[GGA-PBE] tetragonal tungstia (WO₃) in P-42₁m, under 8 GPa (remark: doubtful: it includes the strain energy of another functional's geometry): ΔH relative to P4/ncc = 33.30 meV atom⁻¹